Simulation summary

amorphous oxide with a metal composition of In:Ga:Zn = 3:1:2, In atom (bonded to 5 O; 3.98 Å from the defect) at interstitial H (charge -1; as a hydroxyl; nearest metals In at 2.4 Å, In at 2.5 Å, Ga at 2.6 Å, Zn at 2.7 Å and Zn at 2.8 Å) | HSE06 on r2SCAN geometries (remark: such values missed their lab check, which had only other elements; a learned potential made the glass; metals trap two of the electrons, and in HSE06 such forms are almost never as stable as charge +1; the sign means little, as η is near 1) | quadrupole coupling C_Q of ¹¹⁵In 157 MHz
amorphous In-Ga-Zn oxide (In:Ga:Zn = 4:1:1), In atom (with a share of the trapped electrons; neighbours O at 2.18, 2.19, 2.23 and 2.56 Å; nearest metal In at 2.95 Å; 1.73 Å from the defect) at an O vacancy holding one H (charge -1; as H on metal; the missing O was bonded to 2 In and 1 Ga; nearest metals In at 1.7 Å, In at 1.8 Å, In at 2.1 Å, In at 3.0 Å and In at 3.6 Å) | LAK on r2SCAN geometries (remark: such values missed their lab check, which had only other elements; a learned potential made the glass; it may ionize in a larger cell; metals trap two of the electrons, and in HSE06 such forms are almost never as stable as charge +1) | quadrupole coupling C_Q of ¹¹⁵In 198 MHz | field-gradient asymmetry η 0.67
amorphous In-Ga oxide (In:Ga = 1:1), In atom (bonded to 4 O; 3.78 Å from the defect) at an O vacancy (charge 0; the missing O was bonded to 1 In and 2 Ga; nearest metals Ga at 1.6 Å, In at 2.2 Å, Ga at 3.1 Å, Ga at 3.7 Å and In at 3.8 Å) | r2SCAN meta-GGA (remark: such values missed their lab check, which had only other elements; a learned potential made the glass) | quadrupole coupling C_Q of ¹¹⁵In -160 MHz | field-gradient asymmetry η 0.80
amorphous oxide with a metal composition of In:Ga:Zn = 2:1:1, In atom (bonded to 5 O at 2.07 to 2.24 Å), defect-free, quenched sample 6 | LAK on r2SCAN geometries (remark: such values missed their lab check, which had only other elements; a learned potential made the glass) | quadrupole coupling C_Q of ¹¹⁵In 168 MHz
melt-quenched amorphous InGaZnO4 (quench rate 3 K/ps), In atom (bonded to 5 O; 2.97 Å from the defect) at interstitial H (charge +1; as a hydroxyl; nearest metals Zn at 2.4 Å, Zn at 2.5 Å, In at 2.6 Å, Ga at 2.9 Å and In at 3.0 Å) | HSE06 on r2SCAN geometries (remark: such values missed their lab check, which had only other elements; a learned potential made the glass; includes a lasting rearrangement of the glass) | quadrupole coupling C_Q of ¹¹⁵In 210 MHz
amorphous oxide with a metal composition of In:Ga:Zn = 3:1:1, In atom (bonded to 6 O; 3.89 Å from the defect) at an O vacancy (charge +2; the missing O was bonded to 3 In; nearest metals In at 2.1 Å, In at 2.2 Å, In at 2.3 Å, In at 3.2 Å and In at 3.3 Å) | HSE06 on r2SCAN geometries (remark: such values missed their lab check, which had only other elements; a learned potential made the glass; the sign means little, as η is near 1) | quadrupole coupling C_Q of ¹¹⁵In -192 MHz
amorphous oxide with a metal composition of In:Ga:Zn = 10:1:1, In atom (bonded to 6 O; 3.93 Å from the defect) at an O vacancy holding one H (charge +1; as H on metal; the missing O was bonded to 3 In and 1 Zn; nearest metals In at 2.1 Å, In at 2.2 Å, Zn at 2.4 Å, In at 2.8 Å and In at 3.4 Å) | HSE06 on r2SCAN geometries (remark: such values missed their lab check, which had only other elements; a learned potential made the glass) | quadrupole coupling C_Q of ¹¹⁵In -318 MHz
amorphous oxide with a metal composition of In:Ga:Zn = 2:2:1, In atom (bonded to 6 O at 2.08 to 2.26 Å), defect-free, quenched sample 5 | LAK on r2SCAN geometries (remark: such values missed their lab check, which had only other elements; a learned potential made the glass) | quadrupole coupling C_Q of ¹¹⁵In 160 MHz
amorphous oxide with a metal composition of In:Ga:Zn = 4:2:3, In atom (bonded to 6 O; 3.99 Å from the defect) at interstitial H (charge -1; as H on metal; nearest metals In at 1.8 Å, Zn at 2.3 Å, In at 2.8 Å, Zn at 3.0 Å and Zn at 3.1 Å) | r2SCAN meta-GGA (remark: such values missed their lab check, which had only other elements; a learned potential made the glass; usually not the lowest form at this charge) | quadrupole coupling C_Q of ¹¹⁵In -128 MHz | field-gradient asymmetry η 0.69
amorphous In-Ga-Zn oxide (In:Ga:Zn = 5:1:6), In atom (bonded to 5 O; to 6 O without the defect; 2.78 Å from the defect) at an O vacancy (charge +2; the missing O was bonded to 4 In; nearest metals In at 1.8 Å, In at 2.2 Å, In at 2.2 Å, In at 2.8 Å and In at 3.6 Å) | HSE06 on r2SCAN geometries (remark: such values missed their lab check, which had only other elements; a learned potential made the glass; includes a lasting rearrangement of the glass) | quadrupole coupling C_Q of ¹¹⁵In 259 MHz
amorphous In-Ga-Zn oxide (In:Ga:Zn = 2:1:2), In atom (bonded to 5 O at 2.04 to 2.30 Å), defect-free, quenched sample 2 | r2SCAN meta-GGA (remark: such values missed their lab check, which had only other elements; a learned potential made the glass) | quadrupole coupling C_Q of ¹¹⁵In -243 MHz | field-gradient asymmetry η 0.67
amorphous In-Zn-O with In:Zn = 1:5, In atom (bonded to 5 O; 3.60 Å from the defect) at interstitial H (charge +1; as a hydroxyl; nearest metals Zn at 2.4 Å, In at 2.8 Å, Zn at 2.8 Å, Zn at 2.8 Å and In at 2.9 Å) | r2SCAN meta-GGA (remark: such values missed their lab check, which had only other elements; a learned potential made the glass; includes a lasting rearrangement of the glass) | quadrupole coupling C_Q of ¹¹⁵In -171 MHz | field-gradient asymmetry η 0.20